ZrO2 in non-crystalline form, reaction Zr-O + HCl → Zr-Cl + H-O of one molecule with one Zr-O bond, at one 2.18 Å bond picked as typical, with the attacked Zr bonded to 7 O, and the leaving O to 3 Zr at angles of 102° and 103° to the bond by r²SCAN+rVV10 (remark: a learned potential made the glass) => calculated zone-centre energy gap of the cell prior to the molecule's arrival 4.07 eV
Ir(C2H4)2Cp adsorbed on Si-terminated IrSi(011) (axes b < a < c) by rev-vdW-DF2 (remark: this method missed its lab check; an adsorbed state has a lower form, perhaps behind a barrier) => formation energy (against Ir(C2H4)2Cp(g)) -1.14 eV, formation energy w.r.t. Ir(s) + CH4(g) + H2(g) 9.65 eV
polar orthorhombic Hf0.5Zr0.5O2 with Ti substituting for 3.12% of the cations, stress-free, one quasi-random Zr16Hf15TiO64 cell, lowest unconstrained path found for polarization reversal in 32 formula units by PBEsol (remark: not checked against measurements; its saddle is one of uniform reversal) => ferroelectric switching barrier 51.9 meV per formula unit
the gas-phase dissociative ionization e⁻ + PhPO3H2 → C6H6O3P⁺ (SMILES [O]P(=O)(O)c1ccccc1) + H + 2 e⁻, parent molecule: phenylphosphonic acid by ωB97M-V//ωB97X-D3(BJ) (remark: not checked against measurements; a ground state's spin is unsure) => 0 K thermochemical threshold energy 14.36 eV
complexation equilibrium [Zn(H2O)6]²⁺ + F⁻ ⇌ [ZnF(H2O)5]⁺ + H2O in water by ωB97M-V/SMD//B3LYP-D4 with 12 explicit outer waters plus a DLPNO-CCSD(T) correction found without them (remark: the same calculation in ωB97M-V/SMD missed its lab check; the method's mean absolute error on like measurements is 2.3 log units) => log K for binding at 25 °C 4.2
InF3(01-12), reaction In(acac)2* + F* + Hacac(g) → In(acac)3* + HF(g) at a top In atom (originally bonded to 6 F), 1.17 nm² cell by HSE06-D3(BJ)//r²SCAN+rVV10 (remark: not checked against measurements; a state may be metastable; crowded by its periodic images) => ligand uptake energy (negative = exothermic) 1.14 eV
adsorbate-free Ge(100) with buckled Ge-Ge dimers in a p(2×2) arrangement, C atom (bonded to 3 H and C) of intact adsorbed acetic acid, coverage 0.78 per nm² by PBEsol ΔSCF on r²SCAN+rVV10 geometries (remark: not checked against measurements; less sure, as electrons probably drifted into a level that the hole pulls down) => C 1s core-electron binding energy shift (ΔCEBE) relative to C bound to 3 H and C in an isolated AcOH molecule -0.51 eV
gaseous MoCpMe(CO), name: carbonyl(cyclopentadienyl)(methyl)molybdenum by ωB97M-V//ωB97X-D3(BJ) => Mo-centred 4d character of the orbital holding the additional electron in the structurally relaxed anion 65 %, C-centred 2p character of the orbital holding the additional electron in the structurally relaxed anion 16 %, O-centred 2p character of the orbital holding the additional electron in the structurally relaxed anion 13 %, r_rms of the extra electron's orbital in the relaxed anion 1.8 Å
reaction Ti(CH3)CpCl2* → TiCpCl2* + CH3* on Al-terminated Al3Ti(110) by rev-vdW-DF2 (remark: this method missed its lab check; the barrier may be far too high, as the path may not begin at the reactant's lowest pose; only an estimate, as no saddle converged) => activation energy from the adsorbed reactant 0.38 eV
monoclinic P21/c ZrO2 doped with 6.25% Ce on the cation sites, clamped to the polar phase's (001) plane at 0% biaxial strain, in its own lowest orientation, one quasi-random Zr30Ce2O64 cell by r²SCAN+rVV10 => mean Born effective charge on Ce atoms 5.55 e, mean Born effective charge on Zr atoms 5.33 e, mean Born effective charge on O atoms -2.67 e
4H-carborundum, Mg–H defect pair (Mg_Si–H_i), 4H polytype, charge -1, Cs symmetry, local vibrational mode: the highest of 3, mainly a stretch of C-H by HSE06 at r²SCAN's lattice (remark: rough, as the stretch pulls hard on its neighbours) => harmonic frequency ω 3139 cm⁻¹
Al(CH3CH(CH2)CH3)2F adsorbed on the Al/Ni-terminated NiAl(110) surface by rev-vdW-DF2 (remark: this method missed its lab check on binding energies) => harmonic free energy of adsorption at 10 Pa and 200 °C -0.30 eV, harmonic free energy of adsorption at 10 Pa and 300 °C 0.00 eV, harmonic free energy of adsorption at 10 Pa and 400 °C 0.29 eV
Zn in place of one Si atom 2.7 Å below the Si-terminated hexagonal MoSi2(10-11) surface by rev-vdW-DF2 => vertical position of Zn above the clean surface's outermost atoms -2.78 Å, off-centre displacement of the zinc atom 0.06 Å, nearest-neighbor Zn–Si distance 2.54 Å, nearest-neighbor Zn–Mo distance 2.60 Å, Bader charge of the zinc atom 0.01 e, maximum host-atom displacement 0.08 Å
a free-standing (011) film of 6 cation layers cut from polar orthorhombic (Pca21) Hf0.5Zr0.5O2, polar axis c, Hf and Zr in alternate planes, with 1 × (OH⁻ added on the positive face and H⁺ added on the negative face) per 37 Å² cell by HSE06 on r²SCAN+rVV10 geometries (remark: not checked against measurements; sensitive to the arrangement of H; the k-mesh can miss a band edge) => ionization energy at the positive polar face 7.60 eV, ionization potential (IP) of the negative polar face 6.34 eV, EA of the positively polarized surface 2.70 eV, depth of the conduction band minimum below the vacuum level of the negative polar face 1.45 eV, calculated bandgap energy (counting any surface states) 4.90 eV
β-gallium sesquioxide, interstitial Pd (Pd_i), with the pure elements as reservoirs by rev-vdW-DF2 with HSE06 band edges (remark: a lower state may be missing; not checked against measurements) => ΔHf (EF = E_VBM + Eg/2) 3.72 eV, favoured charge state with the Fermi energy at the middle of the band gap 2 e
GaF3(01-12), fivefold site, ligand transfer F* + HCl → Cl* + HF, which hands Cl to a top Ga atom (originally bonded to 5 F), 2.01 nm² cell by HSE06-D3(BJ)//r²SCAN+rVV10 (remark: not checked against measurements; the ligand ends on another atom) => ΔE (separated reactants → separated products) -0.31 eV